Calculated properties

Crystal; Space group; Case; Functional; Remark; Result
tetragonal YPd2Zn4 (100) surface; P42/mnm, #136; 11.0 Å thick; LDA; doubtful: it includes the strain energy of another functional's geometry; surface energy 1.79 J/m²
hexagonal CaPd3Al2; P6/mmm, #191; -; HSE06; -; volume 17.8 Å³ per atom
monoclinic CaRuPb2O6; P21/c, #14; -; N12; -; "density of states within about 0.4 eV of the Fermi level 0.391 states/eV per atom; spin polarisation near the Fermi level 13.04 %; largest spin moment on one atom 1.066 μB"
Si6CGe5; C222; neutral O interstitial, 24-atom cell, from the pure elements; mBEEF; doubtful: it includes the strain energy of another functional's geometry; formation energy -2.28 eV
tetragonal Zr3Sb4; I4/mmm, #139; -; r2SCAN+SOC; -; density of states within about 0.4 eV of the Fermi level 0.467 states/eV per atom
CsKIn2Pb2; P4mm; neutral Cs interstitial, 24-atom cell, from the pure elements; r2SCAN; doubtful; formation energy 0.78 eV
monoclinic TaW2S3Se3; Cm, #8; sheet, 2-layer; mBEEF; -; computed band gap 0.00 eV
orthorhombic IrAgGe2 (100) surface; Pmn21, #31; 7.4 Å thick; PBEsol; -; surface energy 1.00 J/m²
hexagonal Fe7Co; P-6m2, #187; -; SevenNet-l3i5 (machine-learned potential); -; "shear modulus (Hill average) 106.2 GPa; Young's modulus (Hill average) 276.4 GPa; elastic constant C11 403.0 GPa; elastic constant C12 230.0 GPa; elastic constant C13 100.7 GPa; elastic constant C33 429.2 GPa"
monoclinic In3Ga3STe5; Cm, #8; sheet, 1-layer; r2SCAN+D3(BJ); -; hole mass (harmonic mean over directions) 0.446 m_e
MgHfAs2; -; (11-20) film, thickness: approx. 8 Å, indexing: ordered cell, substitution: Bi for outermost As; LDA; -; density of states within about 0.2 eV of the Fermi level 0.403 states/eV per atom
monoclinic Na2TaNbSe3Te; Cm, #8; -; r2SCAN; doubtful: it includes the strain energy of another functional's geometry; formation energy -1.02 eV per atom
hexagonal Zr3IrRh2Zn3; P-62m, #189; -; HSE06; -; computed band gap 0.00 eV
monoclinic Pb2Sn2SeTe3; C2/m, #12; -; PBEsol; -; bulk modulus 47 GPa
A15 Nb3Au; -; niobium-site bismuth (BiNb), substituted fraction x = 1/24; GAM; -; density of states within about 0.4 eV of the Fermi level 1.136 states/eV per atom
La2OS2; Cmc21; (010) surface, 22.9 Å film; r2SCAN+D4; -; computed band gap 2.24 eV